First-principles data

* CdNiGe2O6 (C2/c): r2SCAN+U effective mass of holes in the c direction 2.2 m0, hole effective mass along the b axis 22 m0
* C₁₄H₁₂CdO₇ (Ima2): r2SCAN+rVV10 effective mass of holes in the c direction 13 m0
* Ta2RhIrSn2 (Pm): DFT-r2SCAN hole effective mass along the b axis 0.89 m0, hole mass 14° off the a-axis 0.94 m0, effective mass of holes at 14° to the ab-plane normal 1.0 m0
* K2TiSi3O9·H2O (P212121): DFT-r2SCAN hole effective mass along a 7.8 m0, hole effective mass along the b axis 35 m0, effective mass of holes in the c direction 37 m0
* SrMg₂Bi₂ intermetallic (P-3m1): r2SCAN+rVV10 in-plane (ab) hole effective mass 0.42 m0, effective mass of holes in the c direction 0.48 m0
* bismuth manganese trioxide (BiMnO₃) (P2₁/c): r2SCAN+U effective mass of holes at an angle of 12° to [10−1] 0.78 m0, effective mass of holes at an angle of 14° to [101] 1.6 m0, hole effective mass along the b axis 1.9 m0
* K₃TmY₂S₆ (potassium thulium yttrium sulfide) (C2/m): r2SCAN+rVV10 hole effective mass along the b axis 0.64 m0, hole effective mass along a 0.64 m0, effective mass of holes along c* 3.8 m0
* C9H11N3O3S2 (P-1): r2SCAN+rVV10 hole mass mh at 7° off the b-axis 4.2 m0, effective mass of holes at an angle of 21° to [1−1−1] 11 m0, effective mass of holes at an angle of 22° to [1−11] 18 m0
* LiMgP (Pnma): DFT-r2SCAN hole effective mass along the b axis 0.57 m0, effective mass of holes in the c direction 0.79 m0, hole effective mass along a 1.2 m0
* Zn₃Ga₂Cr₁₂Se₂₄ (zinc gallium chromium selenide) (I-4m2): DFT-r2SCAN in-plane (ab) hole effective mass 4.4 m0, effective mass of holes in the c direction 21 m0
* K₅InMo₄O₁₆ (potassium indium molybdenum oxide) (C2/c): DFT-r2SCAN effective mass of holes at 8° to the c-axis 24 m0
* MgTiPt₂Sb₂ (magnesium titanium platinum antimonide) (I-42d): DFT-r2SCAN in-plane (ab) hole effective mass 0.92 m0, effective mass of holes in the c direction 0.63 m0